First-principles data

* SnMgSr (space group P-62m, hexagonal): DFT-r2SCAN stiffness coefficient c11 76.9 GPa, stiffness coefficient c12 16.5 GPa, stiffness coefficient c13 22.0 GPa, stiffness coefficient c33 80.2 GPa, stiffness coefficient c44 36.6 GPa